Simulation summary

Formula & System & Functional & Remark & Total electron-impact ionization cross section Q$_{ion}$(10 eV) [Å²] & Total electron-impact ionization cross section Q$_{ion}$(12 eV) [Å²] & Total electron-impact ionization cross section Q$_{ion}$(15 eV) [Å²] & Total electron-impact ionization cross section Q$_{ion}$(20 eV) [Å²] & Total electron-impact ionization cross section Q$_{ion}$(30 eV) [Å²] & Total electron-impact ionization cross section Q$_{ion}$(50 eV) [Å²] \\
\hline
gaseous BMe2(SMe) & name: (methanethiolato)dimethylborane & binary-encounter-Bethe (BEB) theory on Hartree-Fock orbitals with an ωB97M-V threshold & not checked against measurements & 0.120 & 0.623 & 1.89 & 5.21 & 9.86 & 13.6 \\
gaseous SiCl3(dmp) & name: trichloro(3-dimethylaminopropyl)silane & binary-encounter-Bethe (BEB) theory on Hartree-Fock orbitals with an ωB97M-V threshold & not checked against measurements & 0.215 & 0.536 & 2.67 & 8.60 & 17.4 & 24.9 \\
gaseous H2NO & name: aminoxyl radical & binary-encounter-Bethe (BEB) theory on Hartree-Fock orbitals with an ωB97M-V threshold & not checked against measurements & 0.0165 & 0.112 & 0.415 & 1.01 & 2.18 & 3.39 \\
gaseous SiH2(NH2)2 & name: diaminosilane & binary-encounter-Bethe (BEB) theory on Hartree-Fock orbitals with an ωB97M-V threshold & not checked against measurements & 0.0453 & 0.409 & 1.29 & 3.16 & 6.04 & 8.38 \\
gaseous Mo(NtBu)2(NH2)2 & name: diamidobis(tert-butylimido)molybdenum & binary-encounter-Bethe (BEB) theory on Hartree-Fock orbitals with an ωB97M-V threshold & not checked against measurements; Hartree-Fock's electronic state may differ from DFT's & 0.388 & 1.40 & 4.09 & 11.4 & 22.4 & 31.9 \\
gaseous Co(MeCp)H & name: hydrido(methylcyclopentadienyl)cobalt & binary-encounter-Bethe (BEB) theory on Hartree-Fock orbitals with an ωB97M-V threshold & not checked against measurements; its ionization threshold is unsure; Hartree-Fock's electronic state may differ from DFT's & 0.441 & 1.37 & 2.83 & 6.04 & 10.9 & 15.1 \\
gaseous GaCl(NMe2)2 & name: chlorobis(dimethylamido)gallium & binary-encounter-Bethe (BEB) theory on Hartree-Fock orbitals with an ωB97M-V threshold & not checked against measurements & 0.334 & 0.914 & 2.65 & 7.05 & 13.7 & 19.4 \\
gaseous SiMeF2 & name: difluoro(methyl)silicon & binary-encounter-Bethe (BEB) theory on Hartree-Fock orbitals with an ωB97M-V threshold & not checked against measurements & 0.121 & 0.321 & 0.617 & 1.71 & 4.03 & 6.25 \\
gaseous PMe2(NHtBu) & name: (tert-butylamino)dimethylphosphine & binary-encounter-Bethe (BEB) theory on Hartree-Fock orbitals with an ωB97M-V threshold & not checked against measurements & 0.410 & 1.13 & 2.81 & 7.63 & 14.8 & 20.8 \\
gaseous GeBrI2 & name: bromodiiodogermyl radical & binary-encounter-Bethe (BEB) theory on Hartree-Fock orbitals with an ωB97M-V threshold & not checked against measurements & 0.209 & 1.44 & 4.73 & 9.31 & 14.3 & 17.2 \\
gaseous TiMeF2 & name: difluoro(methyl)titanium & binary-encounter-Bethe (BEB) theory on Hartree-Fock orbitals with an ωB97M-V threshold & not checked against measurements; Hartree-Fock's electronic state may differ from DFT's & 0.0871 & 0.274 & 0.655 & 2.05 & 4.54 & 6.85 \\
gaseous Se(SMe)2 & name: bis(methanethiolato)selenium & binary-encounter-Bethe (BEB) theory on Hartree-Fock orbitals with an ωB97M-V threshold & not checked against measurements & 0.423 & 1.63 & 3.86 & 7.82 & 13.0 & 16.8 \\
gaseous GeCl3(OPh) & name: trichloro(phenoxy)germane & binary-encounter-Bethe (BEB) theory on Hartree-Fock orbitals with an ωB97M-V threshold & not checked against measurements & 0.246 & 0.920 & 2.79 & 7.91 & 15.7 & 22.6 \\
gaseous RuOBr2 & name: dibromooxoruthenium & binary-encounter-Bethe (BEB) theory on Hartree-Fock orbitals with an ωB97M-V threshold & not checked against measurements; Hartree-Fock's electronic state may differ from DFT's; a ground state's spin is unsure & 0.0476 & 0.444 & 2.09 & 5.02 & 8.95 & 12.1 \\
gaseous ZnCl(NC4H8) & name: chloro(pyrrolidino)zinc & binary-encounter-Bethe (BEB) theory on Hartree-Fock orbitals with an ωB97M-V threshold & not checked against measurements & 0.363 & 0.708 & 2.49 & 6.21 & 11.7 & 16.4 \\
gaseous Re(OH)4 & name: tetrahydroxorhenium & binary-encounter-Bethe (BEB) theory on Hartree-Fock orbitals with an ωB97M-V threshold & not checked against measurements; its ionization threshold is unsure; Hartree-Fock's electronic state may differ from DFT's & 0.105 & 0.319 & 0.936 & 2.99 & 6.56 & 9.92 \\
gaseous IrO & name: iridium monoxide & binary-encounter-Bethe (BEB) theory on Hartree-Fock orbitals with an ωB97M-V threshold & not checked against measurements; Hartree-Fock's electronic state may differ from DFT's; a ground state's spin is unsure & 0.0550 & 0.408 & 1.43 & 3.05 & 5.18 & 6.85 \\
gaseous MoOCl(OtBu) & name: (tert-butoxo)chlorooxomolybdenum & binary-encounter-Bethe (BEB) theory on Hartree-Fock orbitals with an ωB97M-V threshold & not checked against measurements; Hartree-Fock's electronic state may differ from DFT's & 0.107 & 0.284 & 1.55 & 5.61 & 12.0 & 17.7 \\
gaseous Zr(NH2)4 & name: tetraamidozirconium & binary-encounter-Bethe (BEB) theory on Hartree-Fock orbitals with an ωB97M-V threshold & not checked against measurements; Hartree-Fock's electronic state may differ from DFT's & 0.306 & 1.22 & 2.86 & 6.06 & 10.5 & 14.2 \\
gaseous Si(NH2)2 & name: diamidosilicon & binary-encounter-Bethe (BEB) theory on Hartree-Fock orbitals with an ωB97M-V threshold & not checked against measurements & 0.297 & 0.921 & 2.04 & 3.77 & 6.27 & 8.18 \\
gaseous Ru(allyl)2(CO)2 & name: bis(allyl)dicarbonylruthenium & binary-encounter-Bethe (BEB) theory on Hartree-Fock orbitals with an ωB97M-V threshold & not checked against measurements; Hartree-Fock's electronic state may differ from DFT's & 0.403 & 1.41 & 3.50 & 8.01 & 15.7 & 22.5 \\
gaseous GeHEt3 & name: triethylgermane & binary-encounter-Bethe (BEB) theory on Hartree-Fock orbitals with an ωB97M-V threshold & not checked against measurements & 0.138 & 0.859 & 2.68 & 7.39 & 14.2 & 19.7 \\
gaseous ZnMe2(OMe2) & name: (dimethyl ether)dimethylzinc & binary-encounter-Bethe (BEB) theory on Hartree-Fock orbitals with an ωB97M-V threshold & not checked against measurements & 0.207 & 0.689 & 2.00 & 5.29 & 10.4 & 14.9 \\
gaseous RhMe(CO)4 & name: tetracarbonyl(methyl)rhodium & binary-encounter-Bethe (BEB) theory on Hartree-Fock orbitals with an ωB97M-V threshold & not checked against measurements; Hartree-Fock's electronic state may differ from DFT's & 0.320 & 0.935 & 2.13 & 4.83 & 10.5 & 16.0 \\